First-principles data

Q: What does rev-vdW-DF2 give for OH adsorbed on Mo(110) precovered with 6.2 I per nm² (1.12 nm² cell)?
A: The shortest O–Mo bond length between adsorbate and surface is 2.12 Å and the d(O–H) in the adsorbate is 0.98 Å.